First-principles data

1. SrCa4CdSe6 (C2/m, no. 12): r²SCAN ε(0) 16